First-principles data

| compound | system | method | remark | result |
|---|---|---|---|---|
| Ta at the (10-13)[1-210] symmetric tilt grain boundary in hcp Ru | one solute atom per 0.67 nm² | r2SCAN | not checked against measurements; the host has moments that may be an artifact | surface segregation energy from a substitutional site in bulk Ru, solute at its most stable site on either fracture surface (negative if bound) -0.37 eV |
| Ag at the coincidence interface of Ru(0001) with β-Si3N4(0001) | one solute atom per 1.58 nm², matched at 25:3 surface cells, rotated by 30°, Si3N4 strained by 2.6% and 2.6% | r2SCAN | not checked against measurements; an idealized interface, with no sites tried inside the Si3N4; may not be fully relaxed | surface segregation energy, substitutional solute in bulk Ru to the Ru fracture surface, negative if bound -1.92 eV |